Simulation summary

When a free-standing HfO<sub>2</sub> slab (parent phase: tetragonal P42/nmc, orientation: (110), cation layers: 4) (3.6 × 3.6 × 5.2 Å cell setting, bare surfaces, lateral lattice parameters relaxed under symmetry constraints, areas from the unrelaxed slab) is calculated with r2SCAN on r2SCAN+rVV10 geometries (remark: not checked against measurements; keeps its phase only while its symmetry is held), the surface energy (mean of both faces) is 2.18 J/m², the energy relative to the bulk monoclinic (P21/c) phase is 1030.3 meV per cation and the magnitude of the difference between its faces' vacuum levels is 0.00 eV. When a free-standing (100) film of 6 cation layers cut from θ (C2/m) Al2O3 (indexed on a 11.8 × 2.9 × 5.6 Å cell, 2×1 cell, with 1 NH3 taken up on each face per 33 Å² cell) is calculated with one-shot HSE06 on r2SCAN+rVV10 orbitals and geometries (remark: not checked against measurements), the surface energy (mean of both faces, relative to the crystal and free NH3 at 0 K) is 0.33 J/m², the energy relative to the bulk α (corundum, R-3c) phase and free NH3 at 0 K is 100.9 meV per cation, the energy of the crystal that it was cut from relative to the bulk α (corundum, R-3c) phase is 45.1 meV per cation and the energy change from the bare film (per NH3 taken up, negative if favorable) is -0.705 eV. We ran r2SCAN+rVV10 on a free-standing (101) film of 5 cation layers cut from tetragonal (P42/nmc) ZrO2 (indexed on a 3.6 × 3.6 × 5.2 Å cell, with 1 HF taken up on each face per 45 Å² cell) (remark: not checked against measurements) and found that its surface energy (mean of both faces, relative to the crystal and free HF at 0 K) is 0.64 J/m², its energy relative to the bulk monoclinic (P21/c) phase and free HF at 0 K is 241.5 meV per cation, its energy of the crystal that it was cut from relative to the bulk monoclinic (P21/c) phase is 60.9 meV per cation and its energy change from the bare film (per HF taken up, negative if favorable) is -2.340 eV. When the (101) surface plane of titanium monosilicide [Pnma, #62] (outer planes as cut: Si/Si/TiSi/Ti at depths of 0.0/0.8/1.2/2.2 Å, axes: 6.5 × 3.6 × 5.0 Å) is calculated with RPBE//rev-vdW-DF2 (remark: not checked against measurements), the surface energy (at mid-range chemical potentials) is 1.91 J/m². When a free-standing Hf<sub>0.5</sub>Zr<sub>0.5</sub>O<sub>2</sub> slab (parent phase: tetragonal P42/nmc, orientation: (110), cation layers: 6) (indexed on a 3.6 × 3.6 × 5.2 Å cell, Hf and Zr in alternate planes, 1×2 cell, bare, held to its symmetry) is calculated with r2SCAN on r2SCAN+rVV10 geometries (remark: not checked against measurements; keeps its phase only while its symmetry is held), the surface energy (mean of both faces) is 1.84 J/m², the energy relative to the bulk monoclinic (P21/c) phase is 615.2 meV per cation and the magnitude of the difference between its faces' vacuum levels is 0.00 eV. We ran r2SCAN+rVV10//rev-vdW-DF2 on the (201) surface plane of rhodium silicide [Pnma, #62] (outer planes as cut: Rh/Si/Si/Rh at depths of 0.0/0.3/0.7/1.1 Å, axes: 5.6 × 3.1 × 6.4 Å) (remark: not checked against measurements) and found that its surface energy is 2.71 J/m². When a substrate-free TiO<sub>2</sub> film (tetragonal rutile, P42/mnm) with (001) orientation and 10 layers of cations (2×2 cell, with 2 × (O replaced by 2 F) on each face per 84 Å² cell) is calculated with PBEsol on r2SCAN+rVV10 geometries (remark: not checked against measurements), the surface energy (mean of both faces, relative to the crystal and free HF and H2O at 0 K) is 0.52 J/m², the energy change from the bare film (per O replaced by 2 F, taking up HF and giving off H2O, negative if favorable) is -2.067 eV and the magnitude of the difference between its faces' vacuum levels is 0.00 eV. We ran r2SCAN+rVV10 on an isolated slab of 7 cation layers cleaved from bulk α-Ga<sub>2</sub>O<sub>3</sub> (corundum, R-3c) along the (11-20) plane (indices based on a 5.0 × 5.0 × 13.4 Å unit cell, bare surfaces) (remark: not checked against measurements) and found that its surface energy (mean of both faces) is 1.91 J/m², its energy relative to the bulk β (C2/m) phase is 328.0 meV per cation, its energy of the crystal that it was cut from relative to the bulk β (C2/m) phase is -1.3 meV per cation and its magnitude of the difference between its faces' vacuum levels is 0.00 eV.